Calculated properties

Formula; Space group; System; Theory; Result
TiTaSi4; Amm2, No. 38; (010) surface, 5.3 Å slab; GGA-PBEsol; γ_surf 2.15 J m-2
TiGeSi; -; (010)-cut slab, ≈9-Å-thick layer with the outermost Ge substituted by V, indices in the ordered crystal's lattice basis; GGA-PBEsol; "average DOS within approximately ±0.2 eV of the Fermi level 0.779 states/eV per atom; spin polarization P close to the Fermi level -8.24 %; largest atomic spin magnetic moment 0.920 μB"